Calculated properties

Ag4Co [Ibam], -0.75% uniaxial strain along [100] / PBEsol / longest distance from Ag to its first shell of neighbours: 3.307 Å / mean transverse strain: 0.300 %
Ag2ZnGa2S5 [Cm], -1% biaxial strain in the (001) plane / r2SCAN / longest distance from Ag to its first shell of neighbours: 2.554 Å / strain normal to the (001) plane: 1.162 %
Pd4Ag5 [C2/m, no. 12], (001) in-plane biaxial strain of +1.5% / r2SCAN / longest distance from Ag to its first shell of neighbours: 2.891 Å / strain normal to the (001) plane: -1.802 %
AgCu2In5 [Cm], -2.4% biaxial strain in the (001) plane / r2SCAN / longest distance from Ag to its first shell of neighbours: 3.086 Å / strain normal to the (001) plane: 4.603 %
Li2AgAsSeS3 [Cm, no. 8], (100) in-plane biaxial strain of +1.2% / HSE06 / longest distance from Ag to its first shell of neighbours: 2.685 Å / strain normal to the (100) plane: -0.831 %
Pt5Ag3 [Amm2, no. 38], (001) in-plane biaxial strain of -0.5% / r2SCAN / longest distance from Ag to its first shell of neighbours: 2.964 Å / strain normal to the (001) plane: 0.572 %
Ir4AgCu [Amm2, no. 38], under uniaxial strain of -1.2% in the [010] direction / r2SCAN / longest distance from Ag to its first shell of neighbours: 2.789 Å / mean transverse strain: 0.330 %
Ag2Te2O7 [Imma] / r2SCAN / longest distance from Ag to its first shell of neighbours: 2.803 Å
Ba3Ag3AuIn2 [Cm, no. 8], (100) in-plane biaxial strain of +1% / r2SCAN / longest distance from Ag to its first shell of neighbours: 3.604 Å / strain normal to the (100) plane: -0.959 %
Ag9Cu3Sn4 [Pm, no. 6], (010) in-plane biaxial strain of -1.5% / r2SCAN / longest distance from Ag to its first shell of neighbours: 3.126 Å / strain normal to the (010) plane: 1.519 %
AgIn5 [Cmmm, no. 65], (100) in-plane biaxial strain of -0.8% / r2SCAN / longest distance from Ag to its first shell of neighbours: 3.224 Å / strain normal to the (100) plane: 0.982 %
Ag3P11 [Cm, no. 8], (001) in-plane biaxial strain of -4.5% / r2SCAN / longest distance from Ag to its first shell of neighbours: 2.557 Å / strain normal to the (001) plane: 4.096 %
BaLuAgS3 [Cmcm, no. 63] / r2SCAN / longest distance from Ag to its first shell of neighbours: 2.522 Å